crystal & system & theory & remark & length of the newly formed As-Si bond in the product [Å] & length of the newly formed H-Si bond in the product [Å] \\
\hline
clean Si(001)-2x1 & reaction AsH2C(CH3)3(g) → AsHC(CH3)3* + H* (dissociative adsorption) at neighbouring atoms of two dimers in one row (bare Si and bare Si), in-plane supercell area 2.36 nm² & r2SCAN+rVV10 & the path was followed in a higher electronic state & 2.38 & 1.49 \\